DFT results

formula & symmetry & case & method & remark & result \\
\hline
In$_{2}$AuPd & #225 & - & PET-OMat-S (machine-learned potential) & - & atomic volume 19.4 Å³/atom \\
LaBa & #65 & - & HSE06 & - & atomic volume 48.9 Å³/atom \\
NaInSiF6 & P312 & - & r²SCAN & - & lowest zone-centre optic mode frequency (negative when imaginary) 31.91 1/cm; average high-frequency dielectric constant 2.196; n$_{∞}$ (orientational average) 1.482; linear birefringence (e-ray index minus o-ray index) 0.008 \\
InIrS & #31 & - & PBEsol & doubtful & ε$_{s}$ 32.2 \\
Al$_{3}$Cu & #11 & on the lattice of AgAl3 & HISS & doubtful: the k-mesh, or the interpolation on it, may be too coarse & density of states within about 0.2 eV of the Fermi energy 0.308 states/eV per atom \\
half-Heusler ZrNiGe & F-43m & - & DD-RSH-CAM & - & calculated band gap 0.51 eV \\
MgInZr$_{2}$ & #123 & - & r²SCAN & - & enthalpy of formation -0.18 eV atom⁻¹ \\
CaCs$_{2}$I$_{4}$ & #139 & +1.6% biaxial strain in the (001) plane & r²SCAN & - & out-of-plane strain ε$_{⊥}$ for the (001) orientation -0.782 % \\
InMo$_{2}$C & #187 & - & r²SCAN & - & atomic volume 14.4 Å³/atom \\
ordered AlP$_{0.25}$As$_{0.25}$Sb$_{0.5}$ & #160 & +2.4% shear strain between [1-100] and [11-20] & CAM-B3LYP+SOC & - & calculated band gap 3.58 eV \\
Y2Ti3MnAl4C2 & Fmmm & - & r²SCAN & not the ground state & density of states within about 0.4 eV of the Fermi energy 0.512 states/eV per atom; spin polarization near the Fermi level 19.76 %; largest single-site spin moment (m$_{max}$) 2.737 μ_B \\
Zr$_{3}$MgN & #47 & -3.6% biaxial strain in the (100) plane & r²SCAN & without LO-TO splitting & highest optical phonon frequency at Γ 662 1/cm \\